Simulation summary

At the r2SCAN+D3(BJ)-ATM level, LiNaSe2Zn(110) surface (C2/m) (7.6 Å film) shows a computed Eg^dir of 2.800 eV.

At the HISS level, LiRb2S4V(010) surface (Fddd) (13.0 Å film) shows a computed Eg^dir of 2.703 eV.

According to DFT-HSE06, AsNaO4Zn(100) surface (I-4) (12.8 Å film) has a computed Eg^dir of 4.406 eV.

According to DFT-HSE06, the (100) surface of ZnAs2 (P43212) (8.0 Å film) has a computed Eg^dir of 0.970 eV. Experiment gives bulk ZnAs2 (P21/c) a band gap of 0.92 eV.

At the HISS+SOC level, YS2 (C2/m) shows a computed Eg^dir of 3.623 eV and a hole effective mass (harmonic mean over directions) of 0.992 m₀.

At the DFT-HSE06 level, LaO6PtSb(11-20) surface (P312) (5.3 Å film) shows a computed Eg^dir of 2.593 eV.

At the GW (G₀W₀@r2SCAN) level, the (001) surface of BeTlBr3 (C2/m) (5.4 Å film) shows a computed Eg^dir of 6.979 eV.

According to LDA+U, GeO6Ti2(001) surface (P42/mnm) (8.8 Å film) has a computed Eg^dir of 1.661 eV.